r²SCAN+rVV10 gives the (101) face of anti-K2NiF4-type Ca4As2O a γ_surf of 0.95 J m-2.
r²SCAN+rVV10 predicts that the (112) surface of Ca2ScO3 in Immm has a γ_surf of 1.05 J m-2.
DFT-r2SCAN predicts that the (150) surface of ScNbB3 in Cmcm has a γ_surf of 3.15 J m-2.
DFT-r2SCAN gives the (10-11) surface of TcFe12 in R-3 a γ_surf of 2.72 J m-2.
DFT-r2SCAN gives the (110) face of Fe6W6C in Fd-3m a γ_surf of 3.20 J m-2.
DFT-r2SCAN predicts that the (121) face of orthorhombic perovskite strontium zirconium oxide in Pnma has a γ_surf of 1.32 J m-2.
DFT-r2SCAN gives the (101) face of Al31YSb16P16 in C2 a γ_surf of 0.90 J m-2.
DFT-r2SCAN predicts that the (0001) face of Nd2TeS2 in P-3m1 has a γ_surf of 0.49 J m-2.